| Formula | Space group | Functional | Remark | Result |
|---|---|---|---|---|
| CuS2 | R-3m | r2SCAN | - | R(450 nm) 17 %; R(550 nm) 40 %; R(633 nm) 56 %; R(650 nm) 58 % |
| hexagonal TiH2Br3 | P6_3/mmc | r²SCAN+U+rVV10 | - | electron density-of-states effective mass 13 mₑ; conduction band effective density of states Nc at 300 K 1.2e+21 cm⁻³; spacing of the two lowest conduction bands in the spin channel of the CBM 0.00 eV; hole effective mass 2.6 mₑ; valence band DOS mass 5.2 mₑ; Nv at 300 K 2.9e+20 cm⁻³ |
| hexagonal AlTe | P-6m2 | r²SCAN+rVV10 | - | average volume of aluminum atoms by Bader partitioning 11.7 Å^3; average volume of tellurium atoms by Bader partitioning 47.6 Å^3 |
| rhombohedral RbNF6 | R-3 | r2SCAN | - | rubidium 4p occupation number per atom 6.0; occupied Rb 4p band center relative to the valence band maximum -6.38 eV; nitrogen 2p occupation number per atom 2.0; occupied N 2p band center relative to the valence band maximum -6.97 eV; fluorine 2p occupation number per atom 5.2; occupied F 2p band center relative to the valence band maximum -1.63 eV |
| Ta8Ni | I4/mmm | r2SCAN | metallic, and in good metals electrons carry most of the heat | Pugh's ratio B/G 2.82; speed of longitudinal sound waves 4.32 km s⁻¹; transverse acoustic velocity 2.12 km s⁻¹; average sound velocity 2.38 km s⁻¹; Debye temperature θD 274 K; theoretical minimum κL 0.71 W m⁻¹ K⁻¹ |
| cubic HfRuZn4 | F-43m | r2SCAN | - | slope of Eg versus pressure 2.5 meV/GPa; theoretical volume deformation potential of the band gap aV -0.40 eV; theoretical logarithmic volume derivative of the minimum direct bandgap -0.40 eV; hydrostatic bulk modulus 161 GPa |
| LaMg2MnN4 | Pmn21 | r2SCAN | - | Curie–Weiss temperature 26 K |
| tetragonal Sc5Co2PtIn2 | P4/mbm | r2SCAN | - | minimum Sc–Co interatomic distance 2.52 Å; minimum Sc–Pt interatomic distance 2.82 Å; minimum Co–In interatomic distance 2.98 Å |